crystal & space group & system & functional & net spin moment [μB/atom] \\
\hline
Rb$_2$NaFeBr$_6$ & Immm & ↑↑↓ spin order & GGA-PBEsol & 0.17 \\